DFT results

rhombohedral InAl2GaO6 (space group #146) / r2SCAN meta-GGA / energy of mixing from InAl3O6 and InGa3O6 in the R3 structure: 11.35 meV/atom